the reactant complex of the gas-phase oxygen transfer Rh(MeCp) + N2O → RhO(MeCp) + N2 (triplet electronic state) was studied in ωB97X-D3(BJ), where its N-O distance (bond that the reaction breaks) equals 1.18 Å, its N-O Mayer bond order (bond that the reaction breaks) equals 1.83, its Rh-O distance (bond that the reaction forms) equals 4.34 Å and its Rh-O Mayer bond order (bond that the reaction forms) equals 0.03.
the reactant-side complex of gas-phase oxygen transfer RhCl(PF₃)₂ + N₂O → RhOCl(PF₃)₂ + N₂ (singlet state) was studied in ωB97X-D3(BJ), where its N-O distance (bond that the reaction breaks) equals 1.20 Å, its N-O Mayer bond order (bond that the reaction breaks) equals 1.43, its Rh-O distance (bond that the reaction forms) equals 2.28 Å and its Rh-O Mayer bond order (bond that the reaction forms) equals 0.20.